Simulation summary

crystal	case	theory	remark	isotropic hyperfine constant a$_{iso}$ of ¹³⁹La [MHz]	¹³⁹La dipolar hyperfine term A$_{dip}$ (A∥ = A$_{iso}$ + 2A_dip) [MHz]
hexagonal La$_2$O$_3$	(V$_\text{La}$–Ge$_\text{La}$) defect complex, charge -1, spin 1/2, about C1 symmetry, nucleus: La with 7 O at 2.28 to 2.88 Å, 2.88 Å from the atom with the most spin	PBEsol on HSE06 geometries	this charge is never the stable one; the isotropic part lacks core polarization	-13.8	0.48